Simulation summary

Calculations on Th₈Al₄H₁₁ [P4̄2m, tetragonal] with r2SCAN yield a CIELAB lightness L* of 82, a redness (a*) of 0.00, a CIE b* of 2 and a CIELAB chroma of 2.
With r2SCAN, we obtain for NiRu2Ga3 [P4/mmm] a CIELAB lightness L* of 73, a redness (a*) of -3, a CIE b* of 3 and a CIELAB chroma of 4.
With r²SCAN+rVV10, we obtain for Ag₂TaBr₈ [P2/m, monoclinic] a CIELAB lightness L* of 55, a redness (a*) of 1, a CIE b* of 8 and a CIELAB chroma of 8.
With r2SCAN, we obtain for Ti₄PS₅ [C2/m, monoclinic] a CIELAB lightness L* of 67, a redness (a*) of -1, a CIE b* of 2 and a CIELAB chroma of 2.